First-principles data

A (010)-oriented film of Fe-Co-Pt compound Fe2CoPt3 (approximately 11 Å in thickness, {110}-oriented with respect to the parent tetragonal axes) was studied in HSE06, where its theoretical Eg equals 0.00 eV.